Calculated properties

| crystal | space group | functional | remark | highest zone-center phonon [cm⁻¹] | experimental value |
|---|---|---|---|---|---|
| Ta4AlC3 | P63/mmc | LDA | without LO-TO splitting | 703 | highest zone-centre phonon = 685 cm⁻¹ (α, highest Raman-active mode, E1g, Raman spectroscopy) |
| hübnerite (MnWO4) | - | optB88-vdW | without LO-TO splitting | 785 | highest zone-centre phonon = 885 cm⁻¹ (Raman and IR spectroscopy) |